HISS run on oxygen interstitial close to the amorphous Al2O3/amorphous SiO2 interface, in amorphous Al2O3, 2.6 Å from interface 1, coordinated by 1 Al and 1 Si in charge state +1 and by 1 Al and 1 Si in charge state -2 (remark: one site in one model; includes a wider rearrangement of the stack; the defect moves or rebonds away from this site; not converged with the cell's size; its depth differs with its charge; the same calculation in HSE06 missed its lab check) finished: trap energy E_T − E_V for the +1/-1 transition, with respect to the a-Al2O3 valence band = 1.51 eV